First-principles data

With r2SCAN meta-GGA, we obtain for In on Si's site next to In on Si's site in diamond cubic Si (Fd-3m) (in its lowest form at each charge) a lowest principal value of the force dipole tensor at defect charge q = -1, Fermi level at the top of the valence band (positive when it dilates the crystal) of 7.3 eV, an elastic dipole tensor, middle principal component, q = -1, EF at VBM, positive if the defect expands the lattice of 16.6 eV and a most positive principal value of the elastic dipole tensor for charge state -1, Fermi level pinned at the VBM (positive for an expansive defect) of 16.6 eV.

With DD-r²SCAN, we obtain for Al on La's site next to Ge on La's site in hexagonal La2O3 (P-3m1) (in its lowest form at each charge) (remark: not checked against measurements) a lowest principal value of the force dipole tensor at defect charge q = -1, Fermi level at the top of the valence band (positive when it dilates the crystal) of -21.0 eV, an elastic dipole tensor, middle principal component, q = -1, EF at VBM, positive if the defect expands the lattice of -15.2 eV and a most positive principal value of the elastic dipole tensor for charge state -1, Fermi level pinned at the VBM (positive for an expansive defect) of -0.1 eV.

Calculations on Sc_Hf-Sc_Hf in m-HfO₂ (most stable geometry for each charge state) with HSE06 hybrid DFT (remark: the pair may not be bound; not checked against measurements) yield a lowest principal value of the force dipole tensor at defect charge q = -2, Fermi level at the top of the valence band (positive when it dilates the crystal) of -2.1 eV, an elastic dipole tensor, middle principal component, q = -2, EF at VBM, positive if the defect expands the lattice of -1.4 eV and a most positive principal value of the elastic dipole tensor for charge state -2, Fermi level pinned at the VBM (positive for an expansive defect) of 7.6 eV.

Calculations on C on O's site next to Sn on In's site in bixbyite In2O3 (Ia-3) (in its lowest form at each charge) with HSE06 hybrid DFT (remark: the supercell may bias an open shell's anisotropy; not checked against measurements) yield a lowest eigenvalue of the elastic dipole tensor in charge state 0 (positive for lattice expansion) of 2.3 eV, an intermediate eigenvalue of the elastic dipole tensor in charge state 0 (positive for lattice expansion) of 2.8 eV and an elastic dipole tensor, max. principal value (q = 0, > 0 for expansion) of 5.6 eV.

Calculations on Al on Zr's site next to Ta on Hf's site in HfZrO4 (Pc) (an ordered alloy, in its lowest form at each charge) with HSE06 hybrid DFT (remark: not checked against measurements) yield a lowest eigenvalue of the elastic dipole tensor in charge state 0 (positive for lattice expansion) of -16.2 eV, an intermediate eigenvalue of the elastic dipole tensor in charge state 0 (positive for lattice expansion) of -10.7 eV and an elastic dipole tensor, max. principal value (q = 0, > 0 for expansion) of 0.5 eV.

Calculations on Be_Ga-Ca_Ga in monoclinic Ga₂O₃ (most stable geometry for each charge state) with DD-r²SCAN (remark: the pair may not be bound; not checked against measurements) yield a lowest principal value of the force dipole tensor at defect charge q = -2, Fermi level at the top of the valence band (positive when it dilates the crystal) of 3.7 eV, an elastic dipole tensor, middle principal component, q = -2, EF at VBM, positive if the defect expands the lattice of 8.1 eV and a most positive principal value of the elastic dipole tensor for charge state -2, Fermi level pinned at the VBM (positive for an expansive defect) of 9.6 eV.

With r2SCAN meta-GGA, we obtain for Ti_Mg-V_O in periclase (MgO) (most stable geometry for each charge state) (remark: the supercell may bias an open shell's anisotropy; not checked against measurements) a lowest principal value of the force dipole tensor at defect charge q = +1, Fermi level at the top of the valence band (positive when it dilates the crystal) of 2.0 eV, an elastic dipole tensor, middle principal component, q = +1, EF at VBM, positive if the defect expands the lattice of 4.4 eV and a most positive principal value of the elastic dipole tensor for charge state +1, Fermi level pinned at the VBM (positive for an expansive defect) of 4.6 eV.

Calculations on Sb_Si-V_Si in 3C-CSi (No. 216) (at the lowest point of the migration energy curve) with HSE06 hybrid DFT (remark: not checked against measurements) yield a lowest eigenvalue of the elastic dipole tensor in charge state 0 (positive for lattice expansion) of -24.5 eV, an intermediate eigenvalue of the elastic dipole tensor in charge state 0 (positive for lattice expansion) of 4.7 eV and an elastic dipole tensor, max. principal value (q = 0, > 0 for expansion) of 13.4 eV.

Calculations on Ca_Ga-Mg_Ga in hexagonal GaN (most stable geometry for each charge state) with r2SCAN meta-GGA (remark: not checked against measurements) yield a lowest eigenvalue of the elastic dipole tensor in charge state 0 (positive for lattice expansion) of 13.5 eV, an intermediate eigenvalue of the elastic dipole tensor in charge state 0 (positive for lattice expansion) of 15.8 eV and an elastic dipole tensor, max. principal value (q = 0, > 0 for expansion) of 20.2 eV.

Calculations on Zr_Ga in zinc blende GaP (most stable geometry for each charge state) with r2SCAN meta-GGA (remark: not checked against measurements) yield a lowest eigenvalue of the elastic dipole tensor in charge state 0 (positive for lattice expansion) of 5.7 eV, an intermediate eigenvalue of the elastic dipole tensor in charge state 0 (positive for lattice expansion) of 6.9 eV and an elastic dipole tensor, max. principal value (q = 0, > 0 for expansion) of 8.9 eV.

With HSE06 hybrid DFT, we obtain for Hf_Al-Sr_La in rhombohedral perovskite AlLaO₃ (most stable geometry for each charge state) (remark: rough, as the host's stress is far from linear; the supercell may bias an open shell's anisotropy; not checked against measurements) a lowest principal value of the force dipole tensor at defect charge q = +2, Fermi level at the top of the valence band (positive when it dilates the crystal) of 16.2 eV, an elastic dipole tensor, middle principal component, q = +2, EF at VBM, positive if the defect expands the lattice of 21.6 eV and a most positive principal value of the elastic dipole tensor for charge state +2, Fermi level pinned at the VBM (positive for an expansive defect) of 28.6 eV.

With HSE06 hybrid DFT, we obtain for Snᵢ in c-AsB (at the lowest point of the migration energy curve) (remark: not checked against measurements) a lowest eigenvalue of the elastic dipole tensor in charge state 0 (positive for lattice expansion) of 22.9 eV, an intermediate eigenvalue of the elastic dipole tensor in charge state 0 (positive for lattice expansion) of 32.1 eV and an elastic dipole tensor, max. principal value (q = 0, > 0 for expansion) of 50.2 eV.

Calculations on Tc_Sn in rutile O₂Sn (No. 136) (most stable geometry for each charge state) with DD-r²SCAN (remark: the supercell may bias an open shell's anisotropy; not checked against measurements) yield a lowest principal value of the force dipole tensor at defect charge q = +1, Fermi level at the top of the valence band (positive when it dilates the crystal) of -9.0 eV, an elastic dipole tensor, middle principal component, q = +1, EF at VBM, positive if the defect expands the lattice of -7.0 eV and a most positive principal value of the elastic dipole tensor for charge state +1, Fermi level pinned at the VBM (positive for an expansive defect) of -3.5 eV.

With DD-r²SCAN, we obtain for Ca on Zr's site next to Cl on O's site in monoclinic ZrO2 (P21/c) (in its lowest form at each charge) (remark: not checked against measurements) a lowest principal value of the force dipole tensor at defect charge q = -1, Fermi level at the top of the valence band (positive when it dilates the crystal) of 3.7 eV, an elastic dipole tensor, middle principal component, q = -1, EF at VBM, positive if the defect expands the lattice of 15.6 eV and a most positive principal value of the elastic dipole tensor for charge state -1, Fermi level pinned at the VBM (positive for an expansive defect) of 31.8 eV.

Calculations on Hf_Al-V_O in α-Al₂O₃ (most stable geometry for each charge state) with DD-r²SCAN (remark: the spin is unsure; the supercell may bias an open shell's anisotropy; not checked against measurements) yield a lowest principal value of the force dipole tensor at defect charge q = -1, Fermi level at the top of the valence band (positive when it dilates the crystal) of 8.1 eV, an elastic dipole tensor, middle principal component, q = -1, EF at VBM, positive if the defect expands the lattice of 18.4 eV and a most positive principal value of the elastic dipole tensor for charge state -1, Fermi level pinned at the VBM (positive for an expansive defect) of 24.7 eV.

Calculations on Au_Si in zinc blende Si₀.₅Ge₀.₅ (ordered phase of the alloy, minimum-energy defect configuration at each q) with HSE06 hybrid DFT (remark: the spin is unsure; not checked against measurements) yield a lowest principal value of the force dipole tensor at defect charge q = +1, Fermi level at the top of the valence band (positive when it dilates the crystal) of -1.7 eV, an elastic dipole tensor, middle principal component, q = +1, EF at VBM, positive if the defect expands the lattice of -1.7 eV and a most positive principal value of the elastic dipole tensor for charge state +1, Fermi level pinned at the VBM (positive for an expansive defect) of 11.9 eV.

With DD-r²SCAN, we obtain for Mg_Si-N_O in α-quartz O₂Si (No. 154) (most stable geometry for each charge state) (remark: the supercell may bias an open shell's anisotropy; depends on the cell's size; not checked against measurements) a lowest principal value of the force dipole tensor at defect charge q = +1, Fermi level at the top of the valence band (positive when it dilates the crystal) of -21.6 eV, an elastic dipole tensor, middle principal component, q = +1, EF at VBM, positive if the defect expands the lattice of 5.5 eV and a most positive principal value of the elastic dipole tensor for charge state +1, Fermi level pinned at the VBM (positive for an expansive defect) of 5.7 eV.

Calculations on S_P-Hᵢ in zinc blende InP (most stable geometry for each charge state) with DD-r²SCAN (remark: the pair may not be bound) yield a lowest principal value of the force dipole tensor at defect charge q = +2, Fermi level at the top of the valence band (positive when it dilates the crystal) of 6.7 eV, an elastic dipole tensor, middle principal component, q = +2, EF at VBM, positive if the defect expands the lattice of 7.1 eV and a most positive principal value of the elastic dipole tensor for charge state +2, Fermi level pinned at the VBM (positive for an expansive defect) of 9.9 eV.

With HSE06 hybrid DFT, we obtain for Mg_C-Sn_C in cubic diamond (C) (most stable geometry for each charge state) a lowest principal value of the force dipole tensor at defect charge q = +1, Fermi level at the top of the valence band (positive when it dilates the crystal) of 34.6 eV, an elastic dipole tensor, middle principal component, q = +1, EF at VBM, positive if the defect expands the lattice of 76.1 eV and a most positive principal value of the elastic dipole tensor for charge state +1, Fermi level pinned at the VBM (positive for an expansive defect) of 83.6 eV.

With HSE06 hybrid DFT, we obtain for P on Te's site next to a vacancy of Te in zinc-blende CdTe (F-43m) (in the lowest form on its migration path) (remark: not checked against measurements) a lowest principal value of the force dipole tensor at defect charge q = +1, Fermi level at the top of the valence band (positive when it dilates the crystal) of 2.1 eV, an elastic dipole tensor, middle principal component, q = +1, EF at VBM, positive if the defect expands the lattice of 2.2 eV and a most positive principal value of the elastic dipole tensor for charge state +1, Fermi level pinned at the VBM (positive for an expansive defect) of 2.9 eV.

With HSE06 hybrid DFT, we obtain for Be_Al-Ge_Al in w-AlN (most stable geometry for each charge state) (remark: not checked against measurements) a lowest eigenvalue of the elastic dipole tensor in charge state 0 (positive for lattice expansion) of -5.9 eV, an intermediate eigenvalue of the elastic dipole tensor in charge state 0 (positive for lattice expansion) of -5.5 eV and an elastic dipole tensor, max. principal value (q = 0, > 0 for expansion) of -4.7 eV.

Calculations on Hf_Ge-N_O in α-quartz GeO₂ (most stable geometry for each charge state) with r2SCAN meta-GGA (remark: the supercell may bias an open shell's anisotropy; not checked against measurements) yield a lowest principal value of the force dipole tensor at defect charge q = +1, Fermi level at the top of the valence band (positive when it dilates the crystal) of -4.2 eV, an elastic dipole tensor, middle principal component, q = +1, EF at VBM, positive if the defect expands the lattice of 2.9 eV and a most positive principal value of the elastic dipole tensor for charge state +1, Fermi level pinned at the VBM (positive for an expansive defect) of 9.7 eV.

With DD-r²SCAN, we obtain for Mg_Sc-N_O in C-type O₃Sc₂ (most stable geometry for each charge state) (remark: the supercell may bias an open shell's anisotropy; not checked against measurements) a lowest principal value of the force dipole tensor at defect charge q = +3, Fermi level at the top of the valence band (positive when it dilates the crystal) of 5.4 eV, an elastic dipole tensor, middle principal component, q = +3, EF at VBM, positive if the defect expands the lattice of 8.5 eV and a most positive principal value of the elastic dipole tensor for charge state +3, Fermi level pinned at the VBM (positive for an expansive defect) of 12.4 eV.

With DD-r²SCAN, we obtain for Ti on Hf's site next to a vacancy of Hf in HfSiO4 (I41/amd) (in its lowest form at each charge) (remark: not checked against measurements) a lowest eigenvalue of the elastic dipole tensor in charge state 0 (positive for lattice expansion) of -13.5 eV, an intermediate eigenvalue of the elastic dipole tensor in charge state 0 (positive for lattice expansion) of -4.6 eV and an elastic dipole tensor, max. principal value (q = 0, > 0 for expansion) of -0.9 eV.

With HSE06 hybrid DFT, we obtain for a vacancy of Al next to interstitial H in zinc-blende AlAs (F-43m) (in its lowest form at each charge) (remark: not checked against measurements) a lowest principal value of the force dipole tensor at defect charge q = -2, Fermi level at the top of the valence band (positive when it dilates the crystal) of -3.7 eV, an elastic dipole tensor, middle principal component, q = -2, EF at VBM, positive if the defect expands the lattice of -1.6 eV and a most positive principal value of the elastic dipole tensor for charge state -2, Fermi level pinned at the VBM (positive for an expansive defect) of -1.6 eV.

Calculations on Au_Ta-V_Ta in θ-NTa (No. 187) (at the lowest point of the migration energy curve) with RPBE (remark: a rival form or path lies close; not checked against measurements) yield a lowest principal value of the force dipole tensor (positive when it dilates the crystal) of -15.8 eV, a middle principal value of the elastic dipole tensor Pij (positive = expands the crystal) of 7.6 eV and a largest principal value of the elastic dipole tensor (positive for lattice expansion) of 8.0 eV.

With r2SCAN meta-GGA, we obtain for vanadium at an interstitial site in cubic O₃Y₂ (No. 206) (at the lowest point of the migration energy curve) (remark: the supercell may bias an open shell's anisotropy; not checked against measurements) a lowest principal value of the force dipole tensor at defect charge q = +2, Fermi level at the top of the valence band (positive when it dilates the crystal) of 4.8 eV, an elastic dipole tensor, middle principal component, q = +2, EF at VBM, positive if the defect expands the lattice of 4.8 eV and a most positive principal value of the elastic dipole tensor for charge state +2, Fermi level pinned at the VBM (positive for an expansive defect) of 11.7 eV.

With DFT (PBEsol), we obtain for interstitial Be in CaF2 (Fm-3m) (in the lowest form on its migration path) (remark: a rival form or path lies close; not checked against measurements) a lowest principal value of the force dipole tensor at defect charge q = +2, Fermi level at the top of the valence band (positive when it dilates the crystal) of 10.0 eV, an elastic dipole tensor, middle principal component, q = +2, EF at VBM, positive if the defect expands the lattice of 13.6 eV and a most positive principal value of the elastic dipole tensor for charge state +2, Fermi level pinned at the VBM (positive for an expansive defect) of 13.6 eV.

Calculations on Se_As-V_Ga in zinc blende AsGa (No. 216) (most stable geometry for each charge state) with HSE06 hybrid DFT (remark: the spin is unsure) yield a lowest eigenvalue of the elastic dipole tensor in charge state 0 (positive for lattice expansion) of -7.1 eV, an intermediate eigenvalue of the elastic dipole tensor in charge state 0 (positive for lattice expansion) of -7.1 eV and an elastic dipole tensor, max. principal value (q = 0, > 0 for expansion) of 0.7 eV.

Calculations on Ag on Zn's site in wurtzite ZnO (P63mc) (in its lowest form at each charge) with HSEsol (remark: not checked against measurements) yield a lowest eigenvalue of the elastic dipole tensor in charge state 0 (positive for lattice expansion) of 4.4 eV, an intermediate eigenvalue of the elastic dipole tensor in charge state 0 (positive for lattice expansion) of 7.6 eV and an elastic dipole tensor, max. principal value (q = 0, > 0 for expansion) of 7.6 eV.

Calculations on Ni_Ge in Ge-I (most stable geometry for each charge state) with DD-r²SCAN (remark: the spin is unsure) yield a lowest principal value of the force dipole tensor at defect charge q = -1, Fermi level at the top of the valence band (positive when it dilates the crystal) of -9.2 eV, an elastic dipole tensor, middle principal component, q = -1, EF at VBM, positive if the defect expands the lattice of -4.3 eV and a most positive principal value of the elastic dipole tensor for charge state -1, Fermi level pinned at the VBM (positive for an expansive defect) of 2.9 eV.